According to DFT (PBEsol), the neutral V<sub>Ta</sub> defect (site 1 of 2) in C<sub>3</sub>NbTaTi (No. 156) (relative to the pure elements, supercell of 48 atoms) has a formation energy E<sub>f</sub> of 6.10 eV.